Computed values

At the r2SCAN+rVV10 level, H-terminated Ge(111) (one H per top Ge) with 14.4 O per nm² adsorbed (surface unit cell of 1.25 nm²) (remark: a rebuilt layer, which a real surface needn't reach; this method missed its lab check on level shifts) shows a valence-band maximum (VBM) of the upper half-slab on the absolute vacuum scale of -6.16 eV and a conduction band edge of the slab's upper half on the absolute (vacuum) scale of -4.52 eV.